Calculated properties

isolated neutral Ta–Pb atom pair, most stable electronic state found within the spin-unrestricted approach by scalar-relativistic r²SCAN -> ⟨S²⟩ at 1.6 Å 3.81, ⟨S²⟩ at 1.8 Å 1.19, ⟨S²⟩ at 2 Å 1.33, ⟨S²⟩ at 2.2 Å 1.32, ⟨S²⟩ at 2.4 Å 3.84
amorphous WO3, reaction W-O + H2O → W-OH + H-O of one molecule with one W-O bond, at one 1.84 Å bond picked for a low product, with the attacked W bonded to 4 O, and the leaving O to 2 W at an angle of 122° to the bond, before the molecule comes by r²SCAN+rVV10 (remark: a learned potential made the glass; its cells are open ones, with large voids) -> partial charge of the attacked tungsten from Bader analysis 2.89 e, net Bader charge on the departing O -1.07 e
Cl interstitial in amorphous In-Zn-O (In:Zn = 1:2), site where the -1 charge state is a chloride anion, Cl coordinated to three Zn atoms at 2.33, 2.51 and 2.66 Å, EF at the conduction band edge, with respect to 1/2 Cl2 by HSE06 (remark: a learned potential made the glass; not checked against measurements; one site in one model; includes a lasting rearrangement of the glass) -> defect formation energy, q = -1 -0.91 eV
monoclinic zirconia in No. 14, Ru substituting for Zr, charge -3, spin 1/2, about C1 symmetry, nucleus: O with 3 Zr at 2.07 to 2.16 Å, 2.99 Å from the atom with the most spin by DD-PBE0 on HSE06 geometries (remark: this charge is never the stable one) -> isotropic hyperfine interaction with the oxygen-17 nucleus -18.1 MHz, A_dip(¹⁷O) (A∥ = A_iso + 2A_dip) -3.34 MHz, ¹⁷O quadrupole coupling constant -0.45 MHz, ∫(ρ↑ − ρ↓) dV over the atom's Voronoi cell 0.028 electrons
a shorted capacitor of tetragonal (P4mm) PbZr0.5Ti0.5O3 (001) between Ni(001) electrodes, 17 cation planes thick, ending in PbO, ordered alloy, fcc Ni strained to fit the film, single domain, planes counted from the interface that the polarization points away from by r²SCAN+rVV10 (remark: not checked against measurements; an interface reacted) -> out-of-plane component of the cation–anion relative polar displacement for cation layer 1 0.90 angstrom, out-of-plane component of the cation–anion relative polar displacement for cation layer 2 0.38 angstrom, out-of-plane component of the cation–anion relative polar displacement for cation layer 3 0.47 angstrom, out-of-plane component of the cation–anion relative polar displacement for cation layer 4 0.35 angstrom, out-of-plane component of the cation–anion relative polar displacement for cation layer 5 0.49 angstrom, out-of-plane component of the cation–anion relative polar displacement for cation layer 6 0.36 angstrom
conversion of adsorbed 1,3-cyclohexadiene into cyclo[CH2CHCHCHCHCH]* and H* on Ru(0001) precovered with 5.9 CH3/nm², 1.02 nm² cell, chd: 1,3-cyclohexadiene by r²SCAN+rVV10//rev-vdW-DF2 (remark: the same calculation in rev-vdW-DF2 missed its lab check on clean surfaces' barriers) -> activation energy (Ea) relative to the adsorbed reactant state 0.29 eV, TS energy shift, covered minus clean surface, gas-referenced 1.63 eV
interstitial B in the subsurface of Al-terminated θ-CuAl2(001), B areal density 1.4 nm⁻², energetically preferred site between 2.15 and 5 Å deep by rev-vdW-DF2 (remark: this method missed its lab check on pure metals) -> energy of absorption per B atom from BH3 gas with release of 3/2 H2 gas (negative if exothermic) 0.04 eV, energy with respect to surface-adsorbed B 0.19 eV
hafnium oxide (HfO2) in No. 29, C substituting for O, O site in a shell of 4 Hf, mean radius 2.18 Å, charge states +6 and +5 with net moments of 0 μB and 1 μB respectively, the +6 state being metastable by r2SCAN (remark: it has rearranged away from the named sites; one charge is never the lowest (negative U); an unsure charge correction; a lower structure may be missing; this method missed its lab check) -> trap level Et − Ev (5+/6+) 1.10 eV, trap depth Ec − Et (5+/6+) 3.84 eV